* PtCuAl4 (Cmme), (110) surface, 6.7 Å film: DFT (PBE) work function 4.4 eV
* ZrSi, (010) film, about 10 Å thick, with Pt for the outermost Zr: SCAN DOS within ~0.2 eV of E_F 0.433 states/eV per atom